DFT results

[HSE06 on r2SCAN+rVV10 geometries] 180° polarization domain wall on the (010) plane of orthorhombic ZrO2 (space group No. 29, Pca2_1), with the tetragonal pattern kept and the polar layers shifted by half a cell (remark: not checked against measurements): theoretical band gap E_g (of a single domain, on the supercell's k-mesh) = 5.5 eV, theoretical band gap E_g (with the walls, on the supercell's k-mesh) = 5.5 eV, valence-band edge shift with respect to the single domain = 0.05 eV, conduction band edge energy referenced to the single-domain conduction band edge = 0.02 eV